Simulation summary

Within HSE, Y on Zr's site next to Y on Zr's site in monoclinic ZrO2 (P21/c) (in its lowest form at each charge) (remark: the pair may not be bound; not checked against measurements) is found to have a hydrostatic strain-induced shift in formation energy for charge state q = -2 at ΔV/V = -1.5%, with EF at the valence band maximum of 267 meV, a hydrostatic strain-induced shift in formation energy for charge state q = -2 at ΔV/V = +1.5%, with EF at the valence band maximum of -249 meV, an E_form(ε_biax = -2%) − E_form(ε_biax = 0), (001) plane, q = -2, EF = EV of 654 meV, an E_form(ε_biax = +2%) − E_form(ε_biax = 0), (001) plane, q = -2, EF = EV of -536 meV, a change in defect formation energy at -1% strain under uniaxial stress along [100], charge state -2, Fermi level at the VBM of 142 meV and a change in defect formation energy at +1% strain under uniaxial stress along [100], charge state -2, Fermi level at the VBM of -146 meV.
Within HSE, a nearest-neighbor V_{Zn}–V_{Se} pair in zinc-blende ZnSe (F-43m, cubic) (in its lowest form at each charge) (remark: not checked against measurements) is found to have a ΔE^f (q = 0, hydrostatic, ΔV/V0 = -1.5%) of 10 meV, a ΔE^f (q = 0, hydrostatic, ΔV/V0 = +1.5%) of -27 meV, a strain-induced change in formation energy of the defect in charge state 0, most favourable orientation, (001) biaxial strain of -2% of -21 meV, a strain-induced change in formation energy of the defect in charge state 0, most favourable orientation, (001) biaxial strain of +2% of -58 meV, an E_form(ε = -1%) − E_form(ε = 0), uniaxial σ ∥ [110], q = 0, lowest-energy orientation of -7 meV and an E_form(ε = +1%) − E_form(ε = 0), uniaxial σ ∥ [110], q = 0, lowest-energy orientation of -18 meV.
Within HSE, a nearest-neighbor Cd_{Ga}–Ca_{Ga} pair in wurtzite GaN (P6₃mc, hexagonal) (in its lowest form at each charge) (remark: the spin is unsure; not checked against measurements) is found to have a hydrostatic strain-induced shift in formation energy for charge state q = +1 at ΔV/V = -1.5%, with EF at the valence band maximum of 378 meV, a hydrostatic strain-induced shift in formation energy for charge state q = +1 at ΔV/V = +1.5%, with EF at the valence band maximum of -371 meV, an E_form(ε_biax = -2%) − E_form(ε_biax = 0), (001) plane, q = +1, EF = EV of 848 meV, a change in defect formation energy at -1% strain under uniaxial stress along [100] for charge state +1, most favorable orientation, Fermi level at the VBM of 141 meV and a change in defect formation energy at +1% strain under uniaxial stress along [100] for charge state +1, most favorable orientation, Fermi level at the VBM of -149 meV.
Within HSE, a nearest-neighbor Cᵢ–Sc_{Si} pair in 4H-SiC (in its lowest form at each charge) (remark: not checked against measurements) is found to have a hydrostatic strain-induced shift in formation energy for charge state q = +1 at ΔV/V = -1.5%, with EF at the valence band maximum of 423 meV, a hydrostatic strain-induced shift in formation energy for charge state q = +1 at ΔV/V = +1.5%, with EF at the valence band maximum of -414 meV, an E_form(ε_biax = -2%) − E_form(ε_biax = 0), (001) plane, q = +1, EF = EV of 1547 meV, an E_form(ε_biax = +2%) − E_form(ε_biax = 0), (001) plane, q = +1, EF = EV of -1374 meV, a change in defect formation energy at -1% strain under uniaxial stress along [100] for charge state +1, most favorable orientation, Fermi level at the VBM of 281 meV and a change in defect formation energy at +1% strain under uniaxial stress along [100] for charge state +1, most favorable orientation, Fermi level at the VBM of -306 meV.
Within HSE, a nearest-neighbor W_{Hf}–Sc_{Hf} pair in monoclinic HfO₂ (in its lowest form at each charge) (remark: the supercell may bias an open shell's anisotropy; not checked against measurements) is found to have a hydrostatic strain-induced shift in formation energy for charge state q = -1 at ΔV/V = -1.5%, with EF at the valence band maximum of -34 meV, a hydrostatic strain-induced shift in formation energy for charge state q = -1 at ΔV/V = +1.5%, with EF at the valence band maximum of 54 meV, an E_form(ε_biax = -2%) − E_form(ε_biax = 0), (001) plane, q = -1, EF = EV of -9 meV, an E_form(ε_biax = +2%) − E_form(ε_biax = 0), (001) plane, q = -1, EF = EV of 17 meV, a change in defect formation energy at -1% strain under uniaxial stress along [100], charge state -1, Fermi level at the VBM of 32 meV and a change in defect formation energy at +1% strain under uniaxial stress along [100], charge state -1, Fermi level at the VBM of -30 meV.
Within HSE, a nearest-neighbor Ga_{Si}–Ga_{Si} pair in α-quartz SiO₂ (P3₂21, trigonal) (in its lowest form at each charge) (remark: not checked against measurements) is found to have a ΔE^f (q = 0, hydrostatic, ΔV/V0 = -1.5%) of 78 meV, a ΔE^f (q = 0, hydrostatic, ΔV/V0 = +1.5%) of -76 meV, a formation energy at -2% (001) biaxial strain relative to the unstrained crystal, q = 0 of 275 meV, a formation energy at +2% (001) biaxial strain relative to the unstrained crystal, q = 0 of -280 meV, an E_form(ε = -1%) − E_form(ε = 0), uniaxial σ ∥ [100], q = 0, lowest-energy orientation of 27 meV and an E_form(ε = +1%) − E_form(ε = 0), uniaxial σ ∥ [100], q = 0, lowest-energy orientation of -94 meV.
A nearest-neighbor Zn_{Al}–Mg_{Al} pair in wurtzite AlN (P6₃mc, hexagonal) (in its lowest form at each charge) was studied in HSE (remark: not checked against measurements), where its ΔE^f (q = 0, hydrostatic, ΔV/V0 = -1.5%) equals 180 meV, its ΔE^f (q = 0, hydrostatic, ΔV/V0 = +1.5%) equals -181 meV, its formation energy at -2% (001) biaxial strain relative to the unstrained crystal, q = 0 equals 407 meV, its formation energy at +2% (001) biaxial strain relative to the unstrained crystal, q = 0 equals -476 meV, its E_form(ε = -1%) − E_form(ε = 0), uniaxial σ ∥ [100], q = 0, lowest-energy orientation equals 52 meV and its E_form(ε = +1%) − E_form(ε = 0), uniaxial σ ∥ [100], q = 0, lowest-energy orientation equals -116 meV.
A nearest-neighbor N_{O}–Hf_{In} pair in bixbyite In₂O₃ (Ia-3, cubic) (in its lowest form at each charge) was studied in HSE (remark: the pair may not be bound; not checked against measurements), where its hydrostatic strain-induced shift in formation energy for charge state q = +2 at ΔV/V = -1.5%, with EF at the valence band maximum equals 61 meV, its hydrostatic strain-induced shift in formation energy for charge state q = +2 at ΔV/V = +1.5%, with EF at the valence band maximum equals -60 meV, its E_f(ε) − E_f(0) for charge state q = +2 with EF at the VBM, biaxial strain ε = -2% in the (001) plane, most favorable orientation equals -22 meV, its E_f(ε) − E_f(0) for charge state q = +2 with EF at the VBM, biaxial strain ε = +2% in the (001) plane, most favorable orientation equals -148 meV, its change in defect formation energy at -1% strain under uniaxial stress along [110] for charge state +2, most favorable orientation, Fermi level at the VBM equals -30 meV and its change in defect formation energy at +1% strain under uniaxial stress along [110] for charge state +2, most favorable orientation, Fermi level at the VBM equals -41 meV.
Ta_{Ga} in zinc-blende GaP (F-43m, cubic) (in its lowest form at each charge) was studied in HSE (remark: not checked against measurements), where its hydrostatic strain-induced shift in formation energy for charge state q = +1 at ΔV/V = -1.5%, with EF at the valence band maximum equals 70 meV, its hydrostatic strain-induced shift in formation energy for charge state q = +1 at ΔV/V = +1.5%, with EF at the valence band maximum equals -66 meV, its E_f(ε) − E_f(0) for charge state q = +1 with EF at the VBM, biaxial strain ε = -2% in the (001) plane, most favorable orientation equals 118 meV, its E_f(ε) − E_f(0) for charge state q = +1 with EF at the VBM, biaxial strain ε = +2% in the (001) plane, most favorable orientation equals -17 meV, its change in defect formation energy at -1% strain under uniaxial stress along [110] for charge state +1, most favorable orientation, Fermi level at the VBM equals 70 meV and its change in defect formation energy at +1% strain under uniaxial stress along [110] for charge state +1, most favorable orientation, Fermi level at the VBM equals -1 meV.
Within HSE, interstitial Ag in α-Al2O3 (R-3c) (in its lowest form at each charge) (remark: the supercell may bias an open shell's anisotropy; not checked against measurements) is found to have a hydrostatic strain-induced shift in formation energy for charge state q = +2 at ΔV/V = -1.5%, with EF at the valence band maximum of 469 meV, a hydrostatic strain-induced shift in formation energy for charge state q = +2 at ΔV/V = +1.5%, with EF at the valence band maximum of -454 meV, an E_form(ε_biax = -2%) − E_form(ε_biax = 0), (001) plane, q = +2, EF = EV of 814 meV, an E_form(ε_biax = +2%) − E_form(ε_biax = 0), (001) plane, q = +2, EF = EV of -343 meV, a change in defect formation energy at -1% strain under uniaxial stress along [100] for charge state +2, most favorable orientation, Fermi level at the VBM of 127 meV and a change in defect formation energy at +1% strain under uniaxial stress along [100] for charge state +2, most favorable orientation, Fermi level at the VBM of -89 meV.
Within HSE, a nearest-neighbor V_{Zn}–V_{S} pair in sphalerite (ZnS) (in its lowest form at each charge) (remark: not checked against measurements) is found to have a ΔE^f (q = 0, hydrostatic, ΔV/V0 = -1.5%) of 24 meV, a ΔE^f (q = 0, hydrostatic, ΔV/V0 = +1.5%) of -42 meV, a strain-induced change in formation energy of the defect in charge state 0, most favourable orientation, (001) biaxial strain of -2% of -6 meV, a strain-induced change in formation energy of the defect in charge state 0, most favourable orientation, (001) biaxial strain of +2% of -74 meV, an E_form(ε = -1%) − E_form(ε = 0), uniaxial σ ∥ [110], q = 0, lowest-energy orientation of -3 meV and an E_form(ε = +1%) − E_form(ε = 0), uniaxial σ ∥ [110], q = 0, lowest-energy orientation of -23 meV.
Within HSE, a nearest-neighbor Fe_{Ga}–Be_{Ga} pair in β-Ga₂O₃ (in its lowest form at each charge) (remark: the supercell may bias an open shell's anisotropy; not checked against measurements) is found to have a hydrostatic strain-induced shift in formation energy for charge state q = -1 at ΔV/V = -1.5%, with EF at the valence band maximum of -97 meV, a hydrostatic strain-induced shift in formation energy for charge state q = -1 at ΔV/V = +1.5%, with EF at the valence band maximum of 90 meV, an E_form(ε_biax = -2%) − E_form(ε_biax = 0), (001) plane, q = -1, EF = EV of -171 meV, an E_form(ε_biax = +2%) − E_form(ε_biax = 0), (001) plane, q = -1, EF = EV of 53 meV, a change in defect formation energy at -1% strain under uniaxial stress along [100], charge state -1, Fermi level at the VBM of -2 meV and a change in defect formation energy at +1% strain under uniaxial stress along [100], charge state -1, Fermi level at the VBM of -1 meV.
Within GGA-PBEsol, Y_{Nb} in body-centered cubic Nb (remark: this method makes the host too soft in shear; a doubtful electronic state; this method missed its lab check) is found to have a change in defect formation energy at -1.5% volumetric strain under hydrostatic deformation of 142 meV, a change in defect formation energy at +1.5% volumetric strain under hydrostatic deformation of -146 meV, an E_f(ε) − E_f(0) for biaxial strain ε = -2% in the (110) plane of 94 meV, an E_f(ε) − E_f(0) for biaxial strain ε = +2% in the (110) plane of -89 meV, a ΔEf at -1% strain under uniaxial stress along [100] of 28 meV and a ΔEf at +1% strain under uniaxial stress along [100] of -30 meV.
Mo_{Ga} in zinc-blende GaAs (F-43m, cubic) (in its lowest form at each charge) was studied in HSE (remark: the spin is unsure), where its ΔE^f (q = 0, hydrostatic, ΔV/V0 = -1.5%) equals 18 meV, its ΔE^f (q = 0, hydrostatic, ΔV/V0 = +1.5%) equals -16 meV, its strain-induced change in formation energy of the defect in charge state 0, most favourable orientation, (001) biaxial strain of -2% equals -11 meV, its strain-induced change in formation energy of the defect in charge state 0, most favourable orientation, (001) biaxial strain of +2% equals -49 meV, its E_form(ε = -1%) − E_form(ε = 0), uniaxial σ ∥ [110], q = 0, lowest-energy orientation equals -2 meV and its E_form(ε = +1%) − E_form(ε = 0), uniaxial σ ∥ [110], q = 0, lowest-energy orientation equals -11 meV.
Within HSE, a nearest-neighbor Li_{Be}–B_{Be} pair in wurtzite BeO (in its lowest form at each charge) (remark: not checked against measurements) is found to have a hydrostatic strain-induced shift in formation energy for charge state q = +1 at ΔV/V = -1.5%, with EF at the valence band maximum of 60 meV, a hydrostatic strain-induced shift in formation energy for charge state q = +1 at ΔV/V = +1.5%, with EF at the valence band maximum of -62 meV, an E_form(ε_biax = -2%) − E_form(ε_biax = 0), (001) plane, q = +1, EF = EV of 127 meV, an E_form(ε_biax = +2%) − E_form(ε_biax = 0), (001) plane, q = +1, EF = EV of -78 meV, a change in defect formation energy at -1% strain under uniaxial stress along [100] for charge state +1, most favorable orientation, Fermi level at the VBM of -8 meV and a change in defect formation energy at +1% strain under uniaxial stress along [100] for charge state +1, most favorable orientation, Fermi level at the VBM of -26 meV.
Within HSE, a nearest-neighbor Sn_{Si}–Ga_{Si} pair in diamond cubic Si (in its lowest form at each charge) (remark: a charge isn't stable at this strain) is found to have a hydrostatic strain-induced shift in formation energy for charge state q = +1 at ΔV/V = -1.5%, with EF at the valence band maximum of 142 meV, a hydrostatic strain-induced shift in formation energy for charge state q = +1 at ΔV/V = +1.5%, with EF at the valence band maximum of -140 meV, an E_f(ε) − E_f(0) for charge state q = +1 with EF at the VBM, biaxial strain ε = -2% in the (001) plane, most favorable orientation of 205 meV, an E_f(ε) − E_f(0) for charge state q = +1 with EF at the VBM, biaxial strain ε = +2% in the (001) plane, most favorable orientation of -162 meV, a change in defect formation energy at -1% strain under uniaxial stress along [110] for charge state +1, most favorable orientation, Fermi level at the VBM of 44 meV and a change in defect formation energy at +1% strain under uniaxial stress along [110] for charge state +1, most favorable orientation, Fermi level at the VBM of -66 meV.